## HfNi4Sb4TiZr (I-4)
PET-OMat-S (machine-learned potential) results
transverse speed of sound in a polycrystal: 2.620 km/s
elastic Debye temperature: 321.4 K

## GaInS2 (C2/c)
DFT (r2SCAN) results
transverse speed of sound in a polycrystal: 1.571 km/s
elastic Debye temperature: 178.9 K

## CdHg2TeSSe (P21)
PET-OMAD-S (machine-learned potential) results
transverse speed of sound in a polycrystal: 1.388 km/s
elastic Debye temperature: 151.4 K

## Cd4SSe2Te3Zn2 (P1)
PET-MAD-S 1.6 (machine-learned potential) results
transverse speed of sound in a polycrystal: 1.759 km/s
elastic Debye temperature: 191.5 K

## N10Nb5Ta (Cm)
PET-OMat-S (machine-learned potential) results
transverse speed of sound in a polycrystal: 3.722 km/s
elastic Debye temperature: 524.6 K

## Al3GaInN5 (Imm2)
DFT (PBEsol) results
transverse speed of sound in a polycrystal: 4.453 km/s
elastic Debye temperature: 653.3 K

## CaEu2GaZn2 (I4mm)
PET-OMat-S (machine-learned potential) results
transverse speed of sound in a polycrystal: 2.003 km/s
elastic Debye temperature: 222.8 K

## N2VW (Pmm2)
DFT-LDA results
transverse speed of sound in a polycrystal: 4.644 km/s
elastic Debye temperature: 733.7 K

## Au2V3Zr3 (R32)
PET-OMat-S (machine-learned potential) results
transverse speed of sound in a polycrystal: 2.389 km/s
elastic Debye temperature: 303.6 K

## CGe3Si6Sn2 (Fmm2)
DFT (PBEsol) results
transverse speed of sound in a polycrystal: 3.054 km/s
elastic Debye temperature: 364.6 K

## GaAl2P3 (C2221)
DFT (r2SCAN) results
transverse speed of sound in a polycrystal: 4.285 km/s
elastic Debye temperature: 518.3 K

## Hg2MnS2Se2Zn (Cm)
PET-OMat-S (machine-learned potential) results
remark: not the ground state
transverse speed of sound in a polycrystal: 1.639 km/s
elastic Debye temperature: 186.5 K